Calculated properties

1. Ga3AsP2O12 [C2], +0.8% biaxial strain parallel to (100): r2SCAN calculated band gap E_g 4.64 eV